First-principles data

With DFT (r2SCAN), we obtain for Ga2 N1 P1 (P3m1, no. 156) (remark: without LO-TO splitting) an ω_max(Γ) of 644 cm^-1.